Computed values

Crystal  Case  Theory  Remark  Distance from the attacked P to the double bond's O [Å]  Interatomic distance from the attacked P center to the attacking H of the reacting molecule [Å]  H(attacking)–H(transferred) distance [Å]  d(O–H) between the double bond's O and the transferred H [Å]
BPSG (Si28B6P4O75 model, Si:B:P = 14:3:2)  reaction P=O + H2 → P(H)-OH of one molecule with one P=O bond, at one 1.45 Å bond picked for a low product, with the attacked P bonded to 4 O, and the double bond's O to 1 P, in the product  r2SCAN+rVV10  the glass is a bond-switching model  1.59  1.41  2.08  0.98